Simulation summary

According to DFT-PBEsol, the B_Si defect in low cristobalite (SiO₂) (doped with 25% boron) (remark: doubtful) has a lattice constant c of 6.568 Å.